Computed values

1. Hg(NH2)F (space group Pmma): HSE06+D3 atomic volume 11.0 A^3/atom